First-principles data

unsupported (101) nanosheet comprising 5 cationic layers of t-ZrO2 (P42/nmc), orientation given for a 3.6 × 3.6 × 5.2 Å bulk cell, excess oxygen bound as peroxide, 4 O per 45 Å² cell on each surface by r2SCAN+rVV10 (remark: not checked against measurements) → effective coordination number in cation layer 1 (counted from the face with the higher vacuum level) 7.5, effective coordination number in cation layer 2 (counted from the face with the higher vacuum level) 6.2, effective coordination number in cation layer 3 (counted from the face with the higher vacuum level) 6.5, effective coordination number in cation layer 4 (counted from the face with the higher vacuum level) 6.1, effective coordination number in cation layer 5 (counted from the face with the higher vacuum level) 7.6
unsupported (112) nanosheet comprising 8 cationic layers of t-Hf0.5Zr0.5O2 (P42/nmc), hkl for a 3.6 × 3.6 × 5.2 Å cell, Hf/Zr planes alternating, 1 × (O → 2 F) per face per 37 Å² by r2SCAN+rVV10 (remark: not checked against measurements; the film left that phase as it relaxed, and what it became depends on the search) → effective coordination number in cation layer 1 (counted from the surface, mean of both faces) 5.8, effective coordination number in cation layer 2 (counted from the surface, mean of both faces) 6.5, effective coordination number in cation layer 3 (counted from the surface, mean of both faces) 6.8, effective coordination number in cation layer 4 (counted from the surface, mean of both faces) 6.7
Pca2_1 HfO2 (010) slab in vacuum (6 cation layers), polar axis: c, surface substitution: one O by 2 Cl, substitutions per face: 1, cell area: 26 Å² by r2SCAN+rVV10 (remark: not checked against measurements) → effective coordination number in cation layer 1 (counted from the surface, mean of both faces) 6.3, effective coordination number in cation layer 2 (counted from the surface, mean of both faces) 6.8, effective coordination number in cation layer 3 (counted from the surface, mean of both faces) 6.8
free-standing Al2O3(100) (θ parent phase, C2/m, thickness of 6 cation layers), pristine surface, indexed using lattice parameters 11.8, 2.9 and 5.6 Å by r2SCAN+rVV10 (remark: not checked against measurements) → effective coordination number in cation layer 1 (counted from the surface, mean of both faces) 4.5, effective coordination number in cation layer 2 (counted from the surface, mean of both faces) 4.9, effective coordination number in cation layer 3 (counted from the surface, mean of both faces) 4.9
a free-standing (101) film of 6 cation layers cut from rutile (P42/mnm) TiO2, 2×1 cell, with 2 HF taken up on each face per 50 Å² cell by r2SCAN+rVV10 (remark: not checked against measurements) → effective coordination number in cation layer 1 (counted from the surface, mean of both faces) 4.6, effective coordination number in cation layer 2 (counted from the surface, mean of both faces) 5.7, effective coordination number in cation layer 3 (counted from the surface, mean of both faces) 5.9
a free-standing (100) film of 8 cation layers cut from rock salt (Fm-3m) MgO, in-plane lattice relaxed, with areas as cut, bare by r2SCAN+rVV10 (remark: not checked against measurements) → effective coordination number in cation layer 1 (counted from the surface, mean of both faces) 5.0, effective coordination number in cation layer 2 (counted from the surface, mean of both faces) 6.0, effective coordination number in cation layer 3 (counted from the surface, mean of both faces) 6.0, effective coordination number in cation layer 4 (counted from the surface, mean of both faces) 6.0
freestanding (11-20)-oriented film of wurtzite ZnO (P63mc, 8 cation layers thick), clean surface by r2SCAN+rVV10 (remark: not checked against measurements) → effective coordination number in cation layer 1 (counted from the surface, mean of both faces) 3.0, effective coordination number in cation layer 2 (counted from the surface, mean of both faces) 4.0, effective coordination number in cation layer 3 (counted from the surface, mean of both faces) 4.0, effective coordination number in cation layer 4 (counted from the surface, mean of both faces) 4.0